First-principles data

TaS3 (space group C2/m) (r2SCAN structure, axes b < c < a) was studied in LAK + Boltzmann transport with a constant relaxation time (remark: the same calculation in r2SCAN missed its lab check on Hall coefficients for a constant mean free path; without dispersion, so weakly bound layers or chains may lie too far apart; the mean Hall coefficient's sign depends on the scattering that is assumed; may not be converged; so anisotropic that a polycrystal's value can lie far from the mean; numerically unsure, as it hardly conducts in one direction), where its direction-averaged ordinary low-field Hall coefficient R_H at 295 K (negative for electrons) equals -22.0 ×10⁻¹⁰ m³/C.